CsHF (space group C2/m), K_Cs, sublattice concentration 1/8
functional: DFT (PBEsol)
lattice parameter a: 5.757 Å
lattice constant b: 5.758 Å
unit-cell parameter c: 8.498 Å
average nearest-neighbor distance at the 5-coordinate dopant site: 2.702 Å
lattice volume change on a per-atom basis: -2.864 %

Nb2Mn3Pt (space group R-3m), Ag_Pt, sublattice concentration 1/4
functional: r2SCAN meta-GGA
lattice parameter a: 4.741 Å
unit-cell parameter c: 12.82 Å
average nearest-neighbor distance at the 12-coordinate dopant site: 2.686 Å
lattice volume change on a per-atom basis: 0.358 %

wolframite-type ScNbO4 (space group P2/c), Ta_Sc, sublattice concentration 1/4
functional: HSE06 hybrid DFT
lattice parameter a: 4.791 Å
lattice constant b: 5.690 Å
unit-cell parameter c: 5.145 Å
average nearest-neighbor distance at the 6-coordinate dopant site: 1.998 Å
lattice volume change on a per-atom basis: 1.125 %

In3SbTe6 (space group P21/m), I_Te (site 1 of 6), sublattice concentration 1/24
functional: r²SCAN+D3(BJ)
lattice parameter a: 12.53 Å
lattice constant b: 4.214 Å
unit-cell parameter c: 13.85 Å
average nearest-neighbor distance at the 5-coordinate dopant site: 3.398 Å
lattice volume change on a per-atom basis: -0.985 %

Ba3CaRu2O9 (space group P-3m1), Fe_Ru, with 16.7% iron
functional: r2SCAN meta-GGA
lattice parameter a: 5.791 Å
unit-cell parameter c: 7.144 Å
average nearest-neighbor distance at the 6-coordinate dopant site: 1.902 Å
lattice volume change on a per-atom basis: 0.460 %

AgGa3Al (space group P63mc)
functional: r2SCAN meta-GGA
lattice parameter a: 2.971 Å
unit-cell parameter c: 22.21 Å

SrAg9Zn3 (space group C2/m)
functional: r2SCAN meta-GGA
lattice parameter a: 5.285 Å
lattice constant b: 13.53 Å
unit-cell parameter c: 7.010 Å

Hf3Ta4C7 (space group R-3m), B substituting for C (site 4 of 4), 14.3% B
functional: r2SCAN meta-GGA
lattice parameter a: 3.220 Å
unit-cell parameter c: 55.18 Å
average nearest-neighbor distance at the 6-coordinate dopant site: 2.278 Å
lattice volume change on a per-atom basis: 1.201 %